Computed values

Compound & Symmetry & Functional & Result & experiment \\
\hline
Li2Cu2F7 & Cc & DFT (r2SCAN) & density 3.59 g/cm³; cohesive energy 3.79 eV/atom & - \\
inverse spinel nickel manganite & Imma, #74 & DFT (r2SCAN) & density 5.30 g/cm³; energy above competing phases 7 meV/atom; cohesive energy 5.04 eV/atom & - \\
Cs2HgPdCl6 & Fm-3m & r²SCAN+rVV10 & density 4.81 g/cm³; energy above competing phases 27 meV/atom; cohesive energy 2.92 eV/atom; states at Fermi level 0.10 per eV per atom & - \\
BaNi2V2O8 & R-3 & r²SCAN+rVV10 & density 5.03 g/cm³; cohesive energy 5.86 eV/atom & - \\
Ba$_{3}$P$_{2}$Se$_{8}$ & C2, #5 & DFT (r2SCAN) & density 4.71 g/cm³; energy above competing phases 22 meV/atom; cohesive energy 3.83 eV/atom & - \\
KNaS & Pnma & DFT (r2SCAN) & density 2.09 g/cm³; energy above competing phases -27 meV/atom; cohesive energy 2.92 eV/atom & - \\
U9Si2C8 & I4/mmm & DFT-PBE & density 12.91 g/cm³; energy above competing phases 20 meV/atom; cohesive energy 6.92 eV/atom; states at Fermi level 1.67 per eV per atom & - \\
TlCuS & Pnma & r²SCAN+rVV10 & density 7.95 g/cm³; energy above competing phases -19 meV/atom; cohesive energy 3.54 eV/atom & - \\
MgNi$_{4}$B & P6/mmm, #191 & DFT (r2SCAN) & density 6.58 g/cm³; cohesive energy 4.59 eV/atom; states at Fermi level 0.60 per eV per atom & - \\
La$_{2}$Rh$_{4}$P$_{3}$ & I$\bar{4}$m2, #119 & DFT (r2SCAN) & density 8.05 g/cm³; cohesive energy 5.66 eV/atom; states at Fermi level 0.28 per eV per atom & - \\
La2IrSi2 & Fdd2 & DFT-PBE & density 7.94 g/cm³; energy above competing phases 95 meV/atom; cohesive energy 5.78 eV/atom; states at Fermi level 0.66 per eV per atom & - \\
BaMgBeP$_{2}$ & P3m1, #156 & DFT (r2SCAN) & density 3.45 g/cm³; energy above competing phases 159 meV/atom; cohesive energy 3.70 eV/atom & - \\
Na$_{2}$CoF$_{6}$ & P4$_{2}$/mnm, #136 & r²SCAN+U & density 3.16 g/cm³; energy above competing phases -61 meV/atom & - \\
TiVNiBe & F$\bar{4}$3m, #216 & DFT (r2SCAN) & density 5.61 g/cm³; cohesive energy 4.67 eV/atom; states at Fermi level 0.04 per eV per atom & - \\
LiNiB & P6222 & DFT (r2SCAN) & density 4.36 g/cm³; energy above competing phases 60 meV/atom; cohesive energy 4.41 eV/atom; states at Fermi level 0.17 per eV per atom & - \\
tetragonal potassium copper fluoride & I4/mcm, #140 & r²SCAN+rVV10 & density 4.08 g/cm³; energy above competing phases -36 meV/atom; cohesive energy 3.97 eV/atom & - \\
MgMnSi$_{2}$O$_{6}$ & C2/c, #15 & r²SCAN+U & density 3.36 g/cm³ & MgMnSi2O6 (kanoite, P21/c): density = 3.6 g/cm³ (calculated from X-ray cell, natural Mn1.02Mg0.88Fe0.10) \\
V$_{3}$As$_{2}$O$_{9}$ & P4bm, #100 & r²SCAN+U+rVV10 & density 4.33 g/cm³; energy above competing phases 29 meV/atom & - \\
magnesium pyrosulfate (MgS$_{2}$O$_{7}$) & P2$_{1}$, #4 & DFT-PBE & density 2.33 g/cm³; energy above competing phases -68 meV/atom; cohesive energy 4.58 eV/atom & - \\
ordered BiSbTe$_{1.5}$Se$_{1.5}$ & R$\bar{3}$m, #166 & r²SCAN+D4 & density 6.82 g/cm³; energy above competing phases 9 meV/atom; states at Fermi level 0.02 per eV per atom & - \\
TcCo$_{3}$P$_{2}$ & P2$_{1}$/m, #11 & r²SCAN+rVV10 & density 8.43 g/cm³; energy above competing phases 28 meV/atom; cohesive energy 5.27 eV/atom; states at Fermi level 0.11 per eV per atom & - \\
CaCN2 & P3121 & DFT (r2SCAN) & density 2.35 g/cm³; energy above competing phases 136 meV/atom; cohesive energy 5.71 eV/atom & CaCN2 (R-3m): density = 2.29 g/cm³ (given as specific gravity) \\
anti-NiAs-type niobium nitride & - & DFT (r2SCAN) & density 8.33 g/cm³; energy above competing phases 27 meV/atom; cohesive energy 6.92 eV/atom; states at Fermi level 0.17 per eV per atom & NbN (NaCl type, Fm-3m): cohesive energy = 7.405 eV per atom; NbN (fcc, Fm-3m): density = 8.4 g/cm³ (298 K) \\
K$_{2}$BaCl$_{4}$ & I$\bar{4}$2d, #122 & DFT-PBE & density 2.78 g/cm³; energy above competing phases 26 meV/atom; cohesive energy 3.58 eV/atom & - \\